First-principles data

GaN in F-43m, in tension along [100], other stresses relaxed
functional: DFT-r2SCAN
remark: past the first instability in r2SCAN; on a coarse k-mesh that may miss the band edges
band gap (at r2SCAN's highest stress): 0.00 eV

zinc(II) oxide in P63mc, hexagonal, WZ, uniaxial strain ⊥ (0001), laterally clamped
functional: HSE06 on r2SCAN geometries
remark: on a coarse k-mesh that may miss the band edges
band gap (at r2SCAN's highest stress): 1.92 eV

silicon in P63/mmc, hexagonal, hexagonal-diamond structure, in tension along [0001], other stresses relaxed
functional: DFT-r2SCAN
remark: on a k-mesh that may miss the band edges
calculated band gap (at 0% tensile strain): 0.62 eV
calculated band gap (at 1% tensile strain): 0.67 eV
calculated band gap (at 2.5% tensile strain): 0.74 eV
calculated band gap (at 5% tensile strain): 0.65 eV
calculated band gap (at 7.5% tensile strain): 0.50 eV
calculated band gap (at 10% tensile strain): 0.38 eV

GaP in P63mc, wurtzite structure, in tension along [0001], other stresses relaxed
functional: HSE06 on r2SCAN geometries
remark: on a coarse k-mesh that may miss the band edges
band gap (at r2SCAN's highest stress): 0.87 eV

magnesium aluminum oxide in Fd-3m, cubic, spinel lattice, stretched along [100], with transverse and shear stresses relaxed
functional: HSE06 on r2SCAN geometries
remark: past the first instability in r2SCAN; on a coarse k-mesh that may miss the band edges
band gap (at r2SCAN's highest stress): 5.90 eV

indium(III) phosphide in F-43m, cubic, periodically ordered alloy containing 1 C_P per 8 P lattice sites, cell formula In8P7C, SG F-43m, charge 0, shear plane (111), shear direction [11-2], other σij = 0
functional: DFT-r2SCAN
remark: on a k-mesh that may miss the band edges
calculated band gap (from the highest filled to the lowest empty level, so zero if the guest adds carriers, at 0% shear strain): 0.00 eV
calculated band gap (from the highest filled to the lowest empty level, so zero if the guest adds carriers, at 1.4% shear strain): 0.00 eV
calculated band gap (from the highest filled to the lowest empty level, so zero if the guest adds carriers, at 3.5% shear strain): 0.00 eV
calculated band gap (from the highest filled to the lowest empty level, so zero if the guest adds carriers, at 7% shear strain): 0.00 eV
calculated band gap (from the highest filled to the lowest empty level, so zero if the guest adds carriers, at 10.5% shear strain): 0.00 eV
calculated band gap (from the highest filled to the lowest empty level, so zero if the guest adds carriers, at 14% shear strain): 0.00 eV

gallium(III) arsenide in F-43m, cubic, periodically ordered alloy containing 1 Sb_As per 8 As lattice sites, charge-neutral Ga8As7Sb cell with F-43m symmetry, under [111] uniaxial tensile stress, remaining stresses zero
functional: HSE06 on r2SCAN geometries
remark: on a coarse k-mesh that may miss the band edges
band gap (from the highest filled to the lowest empty level, so zero if the guest adds carriers, at r2SCAN's highest stress): 0.00 eV

aluminum nitride in P63mc, hexagonal, (10-14) cleavage, wurtzite, cleaved between planes 0.38 Å apart, Al-terminated on both faces
functional: DFT-r2SCAN
remark: on a k-mesh that may miss the band edges
calculated band gap (at a rigid opening of 1.4 Å): 0.09 eV
calculated band gap (at a rigid opening of 1.9 Å): 0.35 eV
calculated band gap (at a rigid opening of 2.6 Å): 0.06 eV
calculated band gap (at a rigid opening of 3.6 Å): 0.00 eV

indium(III) oxide in Ia-3, cubic, cubic bixbyite, relaxed uniaxial tension in the [110] direction
functional: DFT-r2SCAN
remark: on a coarse k-mesh that may miss the band edges
band gap (at r2SCAN's highest stress): 1.21 eV

gallium antimonide in F-43m, cubic, tensile loading in the [211] direction, uniaxial stress state
functional: HSE06 on r2SCAN geometries
remark: on a coarse k-mesh that may miss the band edges
band gap (at r2SCAN's highest stress): 0.00 eV

aluminium phosphide in F-43m, cubic, fully relaxed (111)[-1-12] shear deformation
functional: HSE06 on r2SCAN geometries
remark: past the first instability in r2SCAN; on a coarse k-mesh that may miss the band edges
band gap (at r2SCAN's highest stress): 0.14 eV

silicon carbide in P63mc, hexagonal, (0001) cleavage, 6H structure, cleavage across a 1.89 Å interplanar gap, exposing silicon on one face and carbon on the other
functional: DFT-r2SCAN
remark: on a k-mesh that may miss the band edges
calculated band gap (at a rigid opening of 0.15 Å): 2.14 eV
calculated band gap (at a rigid opening of 0.3 Å): 1.77 eV
calculated band gap (at a rigid opening of 0.45 Å): 1.43 eV
calculated band gap (at a rigid opening of 0.52 Å): 1.30 eV
calculated band gap (at a rigid opening of 0.6 Å): 1.17 eV
calculated band gap (at a rigid opening of 0.8 Å): 0.91 eV